First-principles data

1. monoclinic Ba3FeSb2O6 in C2/m: r2SCAN+U elastic constant (C46) 9.9 GPa
2. tetragonal Ag2FeGeS4 in I-42m: HSE06 hybrid DFT calculated band gap 2.2 eV
3. PbZrO3 in P4mm: r2SCAN meta-GGA mean Bader basin volume (Pb) 21.6 Å³, mean Bader basin volume (Zr) 10.1 Å³, mean Bader basin volume (O) 13.8 Å³
4. tetragonal BaScIn in P4/nmm: r2SCAN meta-GGA states at the Fermi level per eV per atom of its element (Ba 5d) 0.019, states at the Fermi level per eV per atom of its element (Sc 3d) 0.035, states at the Fermi level per eV per atom of its element (In 5s) 0.00, states at the Fermi level per eV per atom of its element (In 5p) 0.084
5. Ca2ZnMnO5 in Cmc21: r2SCAN+U site moments (Mn) 2.69 μB
6. monoclinic C19H15N3OS in P21: r2SCAN+rVV10 shifted to the HSE06 gap refractive index at 589 nm (along b) 1.81, refractive index at 589 nm (at 43° from a) 1.85, refractive index at 589 nm (at 21° from c) 2.15
7. monoclinic C10H13Cl3N4Ni in Cc: r2SCAN+rVV10 volume 11 Å³/atom
8. tetragonal BaMnFeAs2 in I-4m2: r2SCAN meta-GGA bulk modulus 54 GPa